First-principles data

We ran HSE06 at r2SCAN's lattice on an O-site vacancy complexed with O-site C in HZO (Pc) (polar orthorhombic phase, alternating Hf and Zr (001) planes, +2 charge state, 3-fold coordinated O site, C1 symmetry) and found that its C-O bond distance at the defect site is 1.541 Å.
When a C atom (bonded to O and 2 C, and to O of the surface) of intact adsorbed acetone on bare m-ZrO2(-111) surface (coverage 0.75 × 10¹⁴ cm⁻²) is calculated with r2SCAN+rVV10 (remark: a bond of the surface opens), the length of the C–O bond is 1.38 Å, the bonded C–C distance is 1.52 Å, the bond length between adsorbate C and surface O is 1.46 Å and the height along the surface normal, measured from the adsorbate-free slab's topmost heavy atom is 1.2 Å.